DFT results

missing O atom with S added, near the boundary of amorphous HfO2 on amorphous InGaZnO4 (0.8 Å into the amorphous InGaZnO4 from interface 1) was studied in r2SCAN meta-GGA (remark: one site in one model; a nearby site is lower; a lower state of another sort isn't counted; includes a wider rearrangement of the stack; a lower structure may be missing; the passivant doesn't stay bonded at the defect; an unsure charge correction; not checked against measurements), where its binding energy with respect to atomic S (positive = exothermic binding) at EF = EV of amorphous InGaZnO4 equals 7.07 eV.

S added to a threefold-coordinated Si atom (bonded to three C) near the interface of SiO2 with the polar surfaces of 4H-SiC (0.8 Å into the 4H-SiC from interface 1, the Si face, (0001), of 4H-SiC against SiO2) was studied in r2SCAN meta-GGA (remark: one site in one model; the site was built around H, so may be tight; a lower structure may be missing; the passivant also bonds to other atoms; its depth differs with its charge; not checked against measurements), where its binding energy of S relative to a free S atom (positive if bound), charge state +1 before and after binding equals 1.80 eV and its energy required to remove the bound S as a free atom when the Fermi level lies at the 4H-SiC valence band maximum (VBM) equals 1.80 eV.

missing O atom with S added, near the boundary of amorphous HfO2 on amorphous In2O3 (0.0 Å into the amorphous HfO2 from interface 1) was studied in HSE06 hybrid DFT (remark: one site in one model; a lower state of another sort isn't counted; a lower structure may be missing; the defect moves or rebonds away from this site; includes a wider rearrangement of the stack; an unsure charge correction; its depth differs with its charge; not checked against measurements), where its binding energy with respect to atomic S (positive = exothermic binding) at EF = EV of amorphous In2O3 equals 9.36 eV and its energy required to remove the S atom to a free atom, with the Fermi level at midgap of amorphous In2O3 equals 5.29 eV.

Within r2SCAN meta-GGA, a Si dangling bond (backed by two O and one Si) with added S near the interface of SiO2 on Si(001) (model 2) (0.9 Å into the amorphous SiO2 from interface 1) (remark: one site in one model; a nearby site is lower; a lower state of another sort isn't counted; the site was built around H, so may be tight; a lower structure may be missing; the passivant also bonds to other atoms; includes a wider rearrangement of the stack; its rebonding leaves an atom further out short of a bond; not checked against measurements) is found to have a binding energy of S relative to a free S atom (positive if bound), charge state 0 before and after binding of 4.06 eV.

Within r2SCAN meta-GGA, the Si dangling bond backed by N_2O, with added S, in the interface region of Si4O5N2 on a Si(001) substrate (4.1 Å into the amorphous Si4O5N2 from interface 1) (remark: one site in one model; the site was built around H, so may be tight; a lower structure may be missing; the passivant also bonds to other atoms; its rebonding leaves an atom further out short of a bond; not checked against measurements) is found to have a binding energy of S relative to a free S atom (positive if bound), charge state +1 before and after binding of 2.79 eV.